Calculations on hafnium zirconium tungsten nitride (Hf₂ZrW₃N₆) in P3, No. 143 with rSCAN (remark: doubtful: it includes the strain energy of another functional's geometry) yield a formation energy referenced to the P6̄ phases of HfWN₂ and ZrWN₂ of 2.676 meV/atom.